With HSE06 hybrid DFT, we obtain for Cs2VBr4F2 (space group C2/m) a calculated smallest direct band-gap energy Eg,dir of 2.43 eV. Calculations on Li(NH3)2Cl (space group C2/c) with r2SCAN+rVV10 yield an electron effective mass me* at 11° from a of 0.53 mₑ and an electron mass transverse to that direction of 0.62 mₑ. Calculations on Ba2RuRhGa6 (space group Immm) with r2SCAN meta-GGA yield an average interband dielectric loss factor ε″ over the 800–2500 nm band of 19. With r2SCAN+rVV10, we obtain for C13H11ClF2N2O3 (space group P-1) an E_hull of 314 meV per atom, an E_coh per atom of 4.94 eV/atom and a ρ_calc of 1.66 g cm⁻³. With r2SCAN meta-GGA, we obtain for Fr5TlF6 (space group C2/m) a Tl–F nearest-neighbor distance of 2.86 angstrom and a Fr–F nearest-neighbor distance of 3.00 angstrom. With r2SCAN meta-GGA, we obtain for Zr3Ru2Ga4 (space group C2/m) a N_4d(EF) of Zr in states/(eV·Zr atom) of 0.86, a N_4d(EF) of Ru in states/(eV·Ru atom) of 0.92, a N_4s(EF) of Ga in states/(eV·Ga atom) of 0.024 and a N_4p(EF) of Ga in states/(eV·Ga atom) of 0.27. Calculations on LaYAgGa (space group F-43m) with r2SCAN meta-GGA yield an E_form of -0.47 eV/atom. With r2SCAN meta-GGA, we obtain for CaTaO2N (space group Pmc21) a mh* (∥ c) of 0.36 mₑ, a hole effective mass along [010] of 13 mₑ and a m*h,a of 25 mₑ.